First-principles data

[HSE] MoSbOF9 [P2_1/c, no. 14]: calculated minimum direct band gap = 5.68 eV
[HSE] Magnéli phase V6O11: calculated minimum direct band gap = 1.25 eV, ρ_calc = 4.69 g/cc, formation energy ΔEcp relative to the most competing phases = 21 meV atom⁻¹